When the Ag$_{\mathrm{Si}}$ defect in diamond cubic Si [No. 227] (charge 0, spin 1/2, about Cs symmetry, nucleus: Si with 4 Si at 2.35 to 2.36 Å, 6.71 Å from the atom with the most spin, mean of 2 alike) is calculated with PBEsol on HSE06 geometries (remark: not the lowest state that a search found; not HSE06's ground state; may be spin-contaminated; sensitive to the k-mesh), the N↑ − N↓ in the atom's Voronoi cell is 0.026 electrons.